First-principles data

r²SCAN predicts that TaMoCo5Al (Amm2) has an a of 4.133 angstrom, a b-axis lattice constant of 5.289 angstrom, a unit-cell edge length c of 8.734 angstrom, a density ρ of 10.41 g/cm^3, an avg. NN distance rNN of 2.455 angstrom and an avg. distance from Ta to its 12 NNs of 2.585 angstrom.
r²SCAN predicts that Ti4C3S (P63/mmc) has an a of 3.141 angstrom and a unit-cell edge length c of 21.15 angstrom.